When MoCl5 adsorbed on a full inhibitor layer of 1,2-ethanedithiol (bound by ethanedithiol + OH* → C2H5S2* + H2O; 2.7 per nm²) on amorphous Al<sub>2</sub>O<sub>3</sub> with 7.2 OH/nm² (1.11 nm² cell) is calculated with optB88-vdW//r2SCAN+rVV10 (remark: not checked against measurements; one patch of a glass that a learned potential made; the reference layer relaxed to a lower form; the slab has a lower form), the molecular adsorption energy (negative if bound) is -1.46 eV.